First-principles data

Task: estimate the r²SCAN+rVV10 with HSE06 band edges result for C2/m AlNbO4(001) on Pm-3m SrTiO3(100).
Answer: E_v(AlNbO4) - E_v(SrTiO3) -0.433 eV and E_c(AlNbO4) - E_c(SrTiO3) 1.35 eV